{"compound": "B4 ZnO", "system": "Cu(Zn) defect, charge +1, spin 1, about C1 symmetry, nucleus: Zn with 4 O at 1.95 to 2.04 Å, 3.21 Å from the atom with the most spin, mean of 3 alike", "method": "DD-PBE0 on HSE06 geometries", "remark": "the isotropic part lacks core polarization", "isotropic ⁶⁷Zn hyperfine coupling a [MHz]": -3.33, "axial ⁶⁷Zn hyperfine coupling b (A∥ = a + 2b) [MHz]": -0.38}
{"compound": "ZnGaInO4", "space_group": "P2/m", "system": "Zn(In) defect, Ga and Zn ordered in rows, charge +1, spin 1, on the In site with 6 O at a mean 2.19 Å, about Cs symmetry, nucleus: Zn with 6 O at 2.05 to 2.24 Å, part of the defect, 2.09 Å from the atom with the most spin", "method": "hybrid DFT (HSE06)", "remark": "the isotropic part lacks core polarization", "isotropic ⁶⁷Zn hyperfine coupling a [MHz]": -48.7, "axial ⁶⁷Zn hyperfine coupling b (A∥ = a + 2b) [MHz]": -3.51}